When LiCuZn2 in P6_3/mmc is calculated with DFT (PBEsol), the incompressibility is 71 GPa. We ran r²SCAN+SOC on Ti6PdAs2 in P-62m and found that its N(E) within ~0.2 eV of EF is 0.759 states/eV per atom.